Calculated properties

- rhombohedral erbium rhodium silicide (Er2Rh3Si) (space group R-3m), (01-12) surface plane, top layer a half layer of RhSi, then Er: DFT (r2SCAN) outer atoms move out from slab middle (Rh) -0.14 Å, outer atoms move out from slab middle (Si) -0.22 Å
- cubic iron silicide (Fe5Si3) (space group Im-3m), (100) surface plane, top layer a half layer of Fe, then FeSi3: DFT (r2SCAN) outer atoms move out from slab middle (Fe) 0.07 Å
- orthorhombic calcium hafnium sulfide (Ca2HfS4) (space group Cmmm), (201) surface plane, top layer S, then Ca2HfS2: DFT (r2SCAN) outer atoms move out from slab middle (S) -0.07 Å
- PrNi4Cd (space group F-43m), (100) surface, ending in half a plane of Pr over 2 Ni: DFT (r2SCAN) outer atoms move out from slab middle (Pr) -0.13 Å
- (001)-oriented triclinic ordered GeSe0.25S0.75 surface (space group P-1), top layer 2 Ge, then SeS: r2SCAN+rVV10 outer atoms move out from slab middle (Ge) -0.05 Å
- (110)-oriented orthorhombic Cd4OS3 surface (space group Pmn21), top layer S, then Cd and S: DFT (r2SCAN) outer atoms move out from slab middle (S) 0.09 Å
- RhGe (space group Pnma), (011) surface, ending in Ge over Rh: DFT (r2SCAN) outer atoms move out from slab middle (Ge) -0.25 Å
- tetragonal barium silicide (Ba5Si3) (space group P4/ncc), (100) surface plane, top layer Ba, then Ba and Si: DFT (r2SCAN) outer atoms move out from slab middle (Ba) -0.75 Å